{"compound": "transition state for C penetration into the Ir(111) surface", "system": "1.7 C atoms/nm², between its most stable site up to 2.15 Å deep and that 2.15 to 4.3 Å deep", "method": "rev-vdW-DF2", "vibrational frequency of C in the fixed host (lower of two modes across the path) [cm⁻¹]": 909, "vibrational frequency of C in the fixed host (higher of two modes across the path) [cm⁻¹]": 911}